According to HSE06, SrCaF4 [P4/nmm] (2 + 2 superlattice) has a calculated energy gap of 9.0 eV.
In the lab, SnSe2 (P-3m1) shows a band gap of 1.0 eV. According to HSE06, SnSe$_{2}$ [I-42d, tetragonal] has a calculated energy gap of 2.2 eV.
At the HSE06 level, TlRbLi2TeSe [Pmm2] (3 + 3 superlattice) shows a calculated energy gap of 1.9 eV.
According to HSE06+D3(BJ), WMoAs₂Br₂ [P3m1] has a calculated energy gap of 1.1 eV.
When YGe2 (I41/amd) is measured, the band gap is 0 eV (Cc (tetragonal), a metal, no gap). At the HSE12s level, YGe$_{2}$ [I4$_{1}$/amd, tetragonal] shows a calculated energy gap of 0.0 eV.
At the evGW0@r2SCAN level, ordered MgSn$_{0.5}$Ge$_{0.5}$O$_{3}$ [Amm2, orthorhombic] (superlattice, 2/2 stacking) shows a calculated energy gap of 4.8 eV.
At the HSE06 level, TiSnO$_{4}$ [P2/c, monoclinic] (superlattice, 1/1 stacking) shows a calculated energy gap of 4.3 eV.
At the PBEsol level, Ni4Au [Immm] shows a calculated energy gap of 0.0 eV.